Calculated properties

* Na2BeF4 (sodium tetrafluoroberyllate) [No. 14]: r²SCAN isochoric specific heat capacity (298 K) 1.06 J g⁻¹ K⁻¹